Simulation summary

solid In(C14H26N3)(Me)2 (C14H26N3 has SMILES CC(C)(C)NCc1ccc(CNC(C)(C)C)[n-]1), molecular crystal, space group P-1, 2 formula units per primitive cell, hypothetical packing copied from the Al analogue; r2SCAN-D4//rev-vdW-DF2 (remark: the same calculation in rev-vdW-DF2 missed its lab check on differences between like compounds; the real compound may be bridged, and far less volatile); static-lattice sublimation energy: 133.6 kJ mol⁻¹; ΔH_sub(298 K) estimated as ΔE_static − 2RT: 128.7 kJ mol⁻¹; D4 contribution to ΔE_sub (static): 77.6 kJ mol⁻¹
Ru(0001) slab with an ordered (2×2) overlayer of O adatoms in threefold hcp positions (¼ monolayer), C atom (in C14H17Ru; bonded to 2 H and 2 C; one of 2 alike) of the adsorbed product of the step Ru(EtCp)2 → C14H17Ru* + H* (Ru(EtCp)2 dissociates at a C-H bond of an ethyl's CH3), at a coverage of 0.99/nm²; r2SCAN ΔSCF on r2SCAN+rVV10 geometries (remark: not checked against measurements; the product may have lower forms); core-level C 1s binding-energy shift (relative to C bonded to 2 H and 2 C in gaseous Ru(EtCp)2, after adding the adsorbate-free surface's work function): -0.48 eV; initial-state part of the C 1s shift (relative to C bonded to 2 H and 2 C in gaseous Ru(EtCp)2, after adding the adsorbate-free surface's work function): 1.08 eV; final-state (screening) part of the C 1s shift (relative to C bonded to 2 H and 2 C in gaseous Ru(EtCp)2, after adding the adsorbate-free surface's work function): -1.56 eV
wurtzite AlN co-doped with Li (8.33% of cation sites) and Si (16.7% of cation sites), zero pressure, one Al36Si8Li4N48 SQS; r2SCAN+rVV10; vL along c at constant D: 11.05 km/s
gas-phase dissociation In(OiPr) → In + OiPr; r2SCAN-D4//ωB97X-D3(BJ) (remark: not checked against measurements); BDE at 0 K: 3.37 eV
tetragonal moly disilicide (MoSi2) in I4/mmm, tetragonal, freestanding 1.26-nm-diameter nanowire oriented along the [100] direction, wire stoichiometry Mo10Si20, 30 atoms in the 1D unit cell, temperature 300 K, axial current flow; PBEsol on rescaled r2SCAN geometries (remark: not checked against measurements); ballistic quantum conductance at ΔEF = -0.2 eV: 8.36 G₀; ballistic quantum conductance at ΔEF = -0.1 eV: 7.61 G₀; ballistic quantum conductance at ΔEF = +0.1 eV: 7.01 G₀; ballistic quantum conductance at ΔEF = +0.2 eV: 7.18 G₀
gas-phase formation of Ti(NH2NH)Br3 and HBr from TiBr4 and N2H4 by protonolysis; PW6B95-D3(BJ)//ωB97X-D3(BJ) (remark: the same calculation in ωB97M-V missed its lab check on transition metals' reaction enthalpies); ΔH of reaction at 298 K: 1.1 kJ mol⁻¹
alpha-cristobalite SiO2 (101) surface carrying 4.9 × 10¹⁴ single silanols/cm², band of the umbrella of CH3 bonded to O (mixed with the antisymmetric deformation of CH3 bonded to O; 3 modes per cell) at the reacting site after the step O-H* + Si(nPr)(OMe)3 → O-Si(nPr)(OMe)2* + MeOH, supercell cross-section 1.6 nm²; r2SCAN+rVV10 (remark: such values missed their lab check in r2SCAN+rVV10; the product may have lower forms); ω_harm (lowest mode of the band): 1471 1/cm; highest harmonic frequency in the band: 1482 1/cm
a-Si3N4 slab terminated by NH2 (4.3 nm⁻²) and NH (4.3 nm⁻²), reaction [C5H7O2]* + HfCpCl3 → Cl* + [C5H7O2]Hf(C5H5)Cl2 (HfCpCl3 = trichloro(cyclopentadienyl)hafnium) at a full inhibitor layer of acetylacetone (enol) (bound by Hacac + NH2* → C5H7O2* + NH3; 3.4 per nm²), less one molecule per cell,, cell footprint 1.16 nm², gas pressure set to 10 Pa; transition-state theory on r2SCAN+rVV10 (remark: not checked against measurements; its edge-sharing tetrahedra may be unusually reactive; one patch of a glass that a learned potential made; the slab has a lower form; with estimated vibrations); log10 of the attempt frequency for reaction from the adsorbed state in s⁻¹ at 250 °C: 13.1; log10 of the forward rate constant from the adsorbed state (s⁻¹) at 250 °C: -9.9
intermediate in the aqueous oxidation of the Si-Si bond of Si(OH)3-SiH3 (a cluster model of silicon) by HO2⁻, 2 further explicit waters, etchant at 1 mol/L, multistep oxidation; at this point: adduct; B3LYP-D4/C-PCM; distance between the central Si and the leaving Si: 2.376 Å
SiCl-covered Si-terminated TiSi(210) surface (cell axes b < c < a), cell cross-section 0.97 nm^2; rev-vdW-DF2; WF at 10.3 per nm²: 5.47 eV; mean atoms-in-molecules (Bader) net charge per adsorbate at 10.3 per square nanometre: -0.21 e; WF at 12.3 per nm²: 5.38 eV; mean atoms-in-molecules (Bader) net charge per adsorbate at 12.3 per square nanometre: -0.18 e
SiHF3 on the Co/Si-terminated (100) surface of CoSi; rev-vdW-DF2 (remark: this method missed its lab check); adsorption energy (negative values indicate binding): -1.18 eV; formation energy referenced to gas-phase HF, SiH4 and H2: -5.09 eV
gaseous MoCpF2⁺, triplet, cation of: (cyclopentadienyl)difluoromolybdenum; B2GP-PLYP-D3(BJ)//ωB97X-D3(BJ) (remark: the singlet is spin-contaminated, so the true gap may differ much; a ground state's spin is unsure); S–T gap E_singlet − E_triplet (without ZPVE): 0.17 eV
zinc-blende AlP in F-43m, interstitial Ni; r2SCAN with HSE06 band edges (remark: a lower state may be missing; less sure for a partly filled d or f shell); E(0/+) - E_VBM: 0.75 eV; E_CBM - E(0/+): 1.53 eV
TaN(10-11) surface reaction NHNH* → NHN* + H* (ε phase, N-terminated slab); rev-vdW-DF2; length of the breaking N-H bond in the transition state: 1.41 Å; ν‡ (magnitude of the imaginary frequency, fixed slab): 1563 1/cm; net Bader charge on the adsorbate in the activated complex: -1.02 e; zero-point energy correction to the forward activation energy: -0.15 eV
interstitial O2 molecule in amorphous In-Ga-Zn oxide (In:Ga:Zn = 2:1:1), void-adjacent site where it sits as triplet O2 in charge state 0, one O not bonded to any metal, the other bonded to Zn at 2.49 Å; HISS (remark: a learned potential made the glass; not checked against measurements, and a related check on crystals missed; one site in one model); E_CBM - E(-/0): 0.84 eV
non-crystalline HfF4, ligand transfer F* + Hhfac → hfac* + HF, which hands hfac to a top Hf atom (originally bonded to 6 F), 1.39 nm^2 surface supercell; HSE06-D3(BJ)//r2SCAN+rVV10 (remark: not checked against measurements; one site of one small amorphous model; the product has a lower form); net reaction energy including product desorption, relative to the separated reactants: 0.59 eV; ΔE_des of the gaseous product: 0.41 eV